Task: estimate the HSE06 ΔSCF on r2SCAN+rVV10 geometries result for a surface O atom (bonded to H and Ge, and to Mo of the adsorbate; level with the adsorbate-free surface's top heavy atom) beside the adsorbed product of the step O-H* + MoO2Cl2 → O-MoO2Cl* + HCl on Ge(100)-(2×1) slab with one OH at the same end of every dimer in a row and one H at the opposite end (0.78 nm⁻² coverage) (remark: its lab check passed, but had no case like this; the product may have lower forms).
Answer: BE(O 1s) relative to E_vac of the surface prior to adsorption (single-line experimental calibration) 536.39 eV

Q: What does ωB97M-V//PBE0-D3(BJ) give for the gas-phase reaction Ni(iPr-fmd)2 → Ni(iPr-fmd) + iPr-fmd (iPr-fmd: N,N'-diisopropylformamidinato) (remark: not checked against measurements; a ground state's spin is unsure)?
A: The bond-breaking enthalpy at 298 K is 335.8 kJ/mol, the ΔG (298 K, 1 bar) is 266 kJ/mol, the ΔG (500 K, 1 bar) is 217 kJ/mol and the ΔG (700 K, 1 bar) is 169 kJ/mol.

Q: What does transition-state theory on HSE06-D3(BJ)//r2SCAN+rVV10 give for the reaction [C6H5N]H* + Mo(NtBu)2(NMe2)2 → [C6H5N]Mo(NtBu)2(NMe2)* + HNMe2 (Mo(NtBu)2(NMe2)2 = bis(tert-butylimido)bis(dimethylamido)molybdenum) at a full inhibitor layer of aniline (bound by aniline + OH* → C6H6N* + H2O; 4.5 per nm²), less one molecule per cell, on amorphous Al2O3 with 7.2 OH/nm² (1.11 nm² periodic slab, gas held at 10 Pa) (remark: not checked against measurements; crowded by its periodic images; one patch of a glass that a learned potential made; the slab has a lower form; with estimated vibrations)?
A: The Arrhenius activation energy E_a with the adsorbed state as initial state, T = 250 °C is 2.78 eV and the log10 of the first-order rate constant for reaction of the adsorbed species, in s⁻¹, at 250 °C is -16.6.

Q: What does rev-vdW-DF2 give for N absorbed interstitially just under the Al-terminated (001) surface of CuAl2 (θ phase) (least tightly bound of 7 adsorbed N per cell (9.6 per nm²), incorporated at its most favorable site 2.15 to 4.3 Å into the slab, with the others kept on the surface) (remark: the layer reconstructs the surface, and other reconstructions may be lower; a whole plane shifted sideways, so it may depend on the slab's size; metastable, as a structure with another adatom moved lies lower)?
A: The N vibrational frequency (lowest of three modes, frozen lattice) is 489 cm⁻¹, the N vib. freq. (fixed host, 2nd highest of 3 modes) is 572 cm⁻¹ and the highest of the three vibrational frequencies of N (host atoms fixed) is 586 cm⁻¹.

Q: What does LAK on r2SCAN geometries give for a Zn atom (bonded to 4 O at 1.92 to 2.06 Å) in amorphous multicomponent oxide with In, Ga and Zn cations in a mole ratio of 2:1:2 (pristine structure from quench run 3) (remark: such values missed their lab check; a learned potential made the glass)?
A: The ⁶⁷Zn quadrupolar coupling constant C_Q is 20.1 MHz.

Task: estimate the r2SCAN+rVV10 result for the etch step (*O)SiF3 + H2S(g) → *OH + SiF3(SH)(g) (H2S breaking the last Si-O back bond; once the site has reacted with 2 HF) on α-cristobalite SiO2(101) with 4.9 single silanols per nm² (1.63 nm² cell).
Answer: vacuum-aligned highest occupied level of the product slab, free of gaseous products -8.05 eV, vacuum-referenced energy of the slab's lowest unoccupied state after reaction and desorption of any volatile product -1.43 eV and Δμ_⊥ per cell (outward positive, post-step minus pre-step surface, any gas product gone) 0.12 e Å

Task: estimate the ωB97X-D3(BJ) result for gaseous GeF(NH2)3⁺ (doublet, cation of: triaminofluorogermane).
Answer: Ge–F separation 1.705 Å, shortest Ge–N bond length (central atom to ligand) 1.767 Å, max. central atom-ligand distance d(Ge-N) 1.841 Å, F-Ge-N bond angle (min.) 105 deg, largest ∠F–Ge–N 124 deg and smallest N–Ge–N bond angle 91 deg

Q: What does LAK on r2SCAN geometries give for an O atom (bonded to 1 Ga and 2 Zn; to 2 Ga and 2 Zn without the defect; 3.08 Å from the defect) at an O vacancy holding one H (charge -1; as H on metal; the missing O was bonded to 1 Ga and 3 Zn; nearest metals Zn at 1.8 Å, Zn at 1.9 Å, Zn at 2.0 Å, Ga at 3.0 Å and In at 3.3 Å) in amorphous InGaZnO4 (remark: such values missed their lab check; a learned potential made the glass; it may ionize in a larger cell; metals trap two of the electrons, and in HSE06 such forms are almost never as stable as charge +1)?
A: The electric quadrupole coupling constant C_Q of the O-17 nucleus is 4.50 MHz.

Q: What does harmonic transition-state theory on RPBE//rev-vdW-DF2 give for the reaction MoCp(CO)2(NO)* + O* → Mo(cyclo[CCHCHCHCH])(CO)2(NO)* + OH* on Mo(321)?
A: The log10 of the forward reaction rate per site in s⁻¹ at unit coverages and 200 °C is -8.0, the log10 of the forward reaction rate per site in s⁻¹ at unit coverages and 300 °C is -4.4, the log10 of the forward reaction rate per site in s⁻¹ at unit coverages and 400 °C is -1.8 and the log10 of the reverse rate constant in s⁻¹ at 300 °C, per site at unit coverages is -2.7.

Task: estimate the a mean-field microkinetic model on r2SCAN+rVV10//rev-vdW-DF2 (worse than guessing on published processes) result for thermal ALD of TiSi2 on Si-terminated C49-TiSi2(021) (axes a < c < b) from TiCl4, then SiHCl3, then H2 (doses: 10 Pa for 2 s then 100 Pa for 10 s then 100 Pa for 10 s, with 5 s purges) (remark: this model missed its lab check; saturation is unsure, as dense layers rebuild the surface; no growth of TiSi2; that may be false, as this functional puts deposition too far uphill; not yet steady).
Answer: net Si GPC at 300 °C -0.033 atoms/nm² and net Ti GPC at 300 °C -0.017 atoms/nm²

Task: estimate the LAK on r2SCAN geometries result for a Ga atom (bonded to 4 O; 3.96 Å from the defect) at an O vacancy (charge 0; the missing O was bonded to 3 Ga; nearest metals Ga at 1.6 Å, Ga at 1.7 Å, Ga at 2.4 Å, Ga at 2.8 Å and Ga at 3.2 Å) in amorphous multicomponent oxide with In, Ga and Zn cations in a mole ratio of 1:4:1 (remark: such values missed their lab check; a learned potential made the glass).
Answer: C_Q (e²qQ/h) of ⁷¹Ga 23.0 MHz

Task: estimate the RPBE result for the jump of one matrix aluminum atom into an adjacent vacant aluminum site in Al3Ru2 in I4/mmm (2.77 Å hop from Wyckoff site 2a to Wyckoff site 4e on the Al sublattice, jump vector (0, 0, -0.19) in fractional coordinates) (remark: not checked against measurements).
Answer: forward hop barrier 1.81 eV and reverse barrier height E_b(reverse) 0.56 eV

Task: estimate the r2SCAN+rVV10 result for polar orthorhombic (Pca21) Hf0.5Zr0.5O2 with Sb on 6.25% of the cation sites and compensating vacancies on 1.56% of the O sites (stress-free, one quasi-random Hf15Zr15Sb2O63 cell, uniform polarization reversal through the tetragonal structure) (remark: not checked against measurements; the tetragonal structure is distorted).
Answer: polarisation switching barrier 55.8 meV per formula unit, energy of the switched state relative to the initial state, with the dopant sites unchanged 36.5 meV per formula unit and P_s along c (ΔP/2) 45.9 μC/cm2

Task: estimate the RPBE result for lithium incorporated on the nickel sublattice (LiNi) in MnP-type nickel monosilicide in Pnma (remark: not checked against measurements).
Answer: lowest eigenvalue of the elastic dipole tensor (positive for lattice expansion) 2.6 eV, intermediate principal elastic dipole component (sign convention: positive = expansive) 2.9 eV and elastic dipole tensor, max. principal value (> 0 for expansion) 3.1 eV

Q: What does harmonic transition-state theory on rev-vdW-DF2 give for the reaction NbCp(CO)4* → NbCp(CO)3* + CO* on Si-terminated NbSi2(10-12) (remark: this method missed its lab check on barriers; the surface itself rearranges)?
A: The log10 of the reverse rate constant in s⁻¹ at 300 °C, per site at unit coverages is -2.2.

Q: What does r2SCAN + SOC + Boltzmann transport with a constant mean free path give for B2 TiRh in Pm-3m (r2SCAN structure) (remark: not checked against measurements; the lattice has imaginary phonons at 295 K in one or more functionals)?
A: The [ρ(B) − ρ(0)]/ρ(0) (orbital, B ⊥ J, mean of three axes, Bλ = 100 T nm) is 0.68 %, the [ρ(B) − ρ(0)]/ρ(0) (orbital, B ⊥ J, mean of three axes, Bλ = 1000 T nm) is 22 %, the orbital LMR at B × MFP = 100 T nm (mean of three axes) is 0.26 % and the orbital LMR at B × MFP = 1000 T nm (mean of three axes) is 8.7 %.

Task: estimate the r2SCAN+rVV10 result for the reaction 2 P (top layer) → P2(g) + a dimer vacancy (desorption of a group V dimer) at the two atoms of one dimer (bare P and bare P) on clean Ge(001)-(2×1) with its surface layer replaced by P (surface supercell of 2.56 nm²) (remark: not checked against measurements; for the first to leave a perfect terrace).
Answer: net reaction energy to the desorbed, separated products 4.64 eV

Task: estimate the transition-state theory on ωB97M(2)//PBE0-D3(BJ) result for the gas-phase reaction Ag(OMe) → AgH + HCHO (remark: not checked against measurements).
Answer: lg(k∞/s⁻¹) at T = 200 °C 0.5, lg(k∞/s⁻¹) at T = 300 °C 2.7 and lg(k∞/s⁻¹) at T = 400 °C 4.4

Q: What does LDA on r2SCAN+rVV10 geometries give for an isolated slab with 4 metal-atom layers built from bulk antipolar Pbca HfO2 in the (100) orientation (clean slab, indexed to a 10.0 × 5.2 × 5.0 Å bulk cell) (remark: not checked against measurements; it may have no barrier to the lower form; only metastable)?
A: The surface energy (mean of both faces) is 2.16 J/m^2, the energy above the bulk monoclinic (P21/c) polymorph is 916.5 meV per cation and the absolute electrostatic potential energy difference between the vacuum regions on either side of the slab is 0.00 eV.

Q: What does optB88-vdW//PBE0-D3(BJ) give for the gas-phase reaction SiF2(CH3)2 → SiF(CH2)(CH3) + HF (remark: the same calculation in ωB97M-V missed its lab check on main-group barriers; the saddle lies below the separated products)?
A: The enthalpy of activation at 298 K for a single step is 346.0 kJ/mol.

Q: What does ωB97M-V//ωB97X-D3(BJ) give for the gas-phase ion-pair dissociation e⁻ + TaI5 → TaI4⁺ + I⁻ + e⁻ (remark: not checked against measurements)?
A: The 0 K thermochemical threshold energy is 5.63 eV.

Task: estimate the r2SCAN with a full core hole result for an O atom (neighbours Ga at 1.90 Å (which has 5 O), In at 2.04 Å (5 O), In at 2.20 Å (6 O)) in amorphous multicomponent oxide with In, Ga and Zn cations in a mole ratio of 3:1:2 (undefected host, quenched structure no. 2, broadening width 1 eV, energies corrected to reproduce the experimental peak in ZnO) (remark: not checked against measurements; a learned potential made the glass).
Answer: maximum cross-section σ_max of the 1st of 4 O K-edge absorption peaks 0.77 Mb, σ_abs at O K-edge peak 2 of 4 1.09 Mb, oxygen K-edge X-ray absorption cross section at peak 3 of 4 0.46 Mb and photoabsorption cross-section σ at O K-edge peak 4 of 4 0.31 Mb

Task: estimate the HSE06 on r2SCAN+rVV10 geometries result for antipolar Pbca-HfO2 with 3.12% of the host cations replaced by silicon (zero stress, one Hf31SiO64 special quasirandom structure (SQS)) (remark: not checked against measurements).
Answer: calculated electronic band gap (counting any defect levels) 5.66 eV

Task: estimate the r²SCAN result for wurtzite ZnO doped with 66.7% Mg on the cation sites ((0001)-oriented film at -2% epitaxial strain, biaxial, one Mg32Zn16O48 special quasirandom structure, uniform switching through the hexagonal layered (h-BN-type) phase) (remark: not checked against measurements).
Answer: polarisation switching barrier 277.0 meV per formula unit and energy of the switched state relative to the initial state, with the dopant sites unchanged -0.2 meV per formula unit

Task: estimate the non-spin-polarized r2SCAN+rVV10//rev-vdW-DF2 result for the reaction cyclo[CH(SiI)CHCHCHCH]* → cyclo[CH(Si)CHCHCHCH]* + I* on PtSi(011) (remark: the same calculation in rev-vdW-DF2 missed its lab check; these minima needn't be the lowest).
Answer: E_a (forward, from the last local minimum before the TS) 0.052 eV and reverse reaction barrier, E_b,rev, from the minimum reached by downhill relaxation from the TS to the product side 0.466 eV

Task: estimate the LAK on r2SCAN geometries result for an O atom (bonded to 2 In and 1 Zn; 2.77 Å from the defect) at an O vacancy holding one H (charge +1; as H on metal; the missing O was bonded to 1 In and 2 Zn; nearest metals In at 1.8 Å, Zn at 2.1 Å, Zn at 2.7 Å, In at 3.6 Å and In at 3.6 Å) in indium zinc oxide (amorphous, 5 In per 1 Zn) (remark: such values missed their lab check; a learned potential made the glass).
Answer: electric quadrupole coupling constant C_Q of the O-17 nucleus 4.40 MHz

Task: estimate the r2SCAN with half a core hole result for an O atom (neighbours In at 1.97 Å (which has 5 O), In at 2.08 Å (6 O), In at 2.12 Å (6 O); 3.8 Å from the defect) at an O vacancy (charge +2; the missing O was bonded to 3 In and 1 Zn; nearest metals In at 2.1 Å, Zn at 2.5 Å, In at 2.6 Å, In at 2.6 Å and In at 3.5 Å) in indium zinc oxide (amorphous, 1 In per 1 Zn) (remark: such values missed their lab check; a learned potential made the glass; includes a lasting rearrangement of the glass).
Answer: oxygen K-edge absorption threshold shift ΔE relative to the same atom in the absence of the defect -0.28 eV and shift of the intensity-weighted mean energy of the O K-edge absorption vs. the same atom with the defect absent 0.44 eV

Task: estimate the PBE0-D3(BJ) result for the gas-phase reaction SnH3(NEt2) → SnH2(NEt2) + H.
Answer: initial-state Sn-H bond length for the ligand that is lost 1.719 Å, total Wiberg-Mayer bond order to the leaving ligand 0.91, compliance-based force constant of the bond that breaks 208 N/m, net charge on the dissociating ligand in the undissociated reactant from Bader analysis -0.36 e and electronic dissociation energy to unrelaxed fragments 304 kJ/mol

Q: What does r2SCAN+rVV10 give for anatase TiO2 co-doped with 4 Sc and 4 Ta on Ti sites per 8 formula units (lowest-energy configuration found, relaxed to zero stress, space group P2/c) (remark: not checked against measurements)?
A: The mean scandium–ligand distance is 2.088 Å, the effective number of neighbours coordinating scandium is 6, the mean tantalum–ligand distance is 1.980 Å and the effective number of neighbours coordinating tantalum is 5.8.

Q: What does harmonic transition-state theory on rev-vdW-DF2 give for the reaction HfBr* → Hf* + Br* on Si-terminated HfSi(210) (axes b < c < a) (remark: this method missed its lab check on barriers)?
A: The log10 of the rate constant of the forward reaction in s⁻¹ at 200 °C is 2.0, the log10 of the rate constant of the forward reaction in s⁻¹ at 300 °C is 3.8, the log10 of the rate constant of the forward reaction in s⁻¹ at 400 °C is 5.1 and the log10 of the reverse rate constant in s⁻¹ at 300 °C, per site at unit coverages is 12.1.

Q: What does r2SCAN with HSE06 band edges give for a titanium interstitial (Ti_i) in zinc(II) selenide (remark: a lower state may be missing; a charge may not be stable; a further charge may be stable)?
A: The maximum stable charge state, q_max is 4 e.

Task: estimate the transition-state theory on RPBE//r2SCAN+rVV10 result for the reaction SiH2Cl* → SiH2* + Cl* (further dissociation; following SiH2Cl2 → SiH2Cl* + Cl*; the grafted Si is bonded to three Rh of the surface) on bare Rh(111) (0.99 nm² cell) (remark: not checked against measurements; its electronic state is in doubt; r2SCAN+rVV10's magnetism here may be an artefact).
Answer: log10[k(100 °C)/s⁻¹], starting from the first state of the path 11.2, log10[k(200 °C)/s⁻¹], starting from the first state of the path 11.6, log10[k(300 °C)/s⁻¹], starting from the first state of the path 11.8 and log10[k(400 °C)/s⁻¹], starting from the first state of the path 11.9